DFT results

With HSE06, we obtain for the (110) surface of RhPdNiAl (F-43m) (6.3 Å thick) a calculated band gap of 0.0 eV.